Calculated properties

crystal & symmetry & system & method & result \\
\hline
NiPd & R3̄m & in the unit cell of CoNi & DFT-r2SCAN & density of states within about 0.2 eV of the Fermi level 0.821 states/eV per atom; mean Fermi velocity 4.546 10⁵ m/s; spin polarisation near the Fermi level -62.03 %; largest spin moment on one atom 0.781 μB \\
ordered AlTe₀.₂₅Se₀.₅S₀.₂₅ & P3m1 & - & r²SCAN+D3(BJ) & mean electron mass 0.47 m_e \\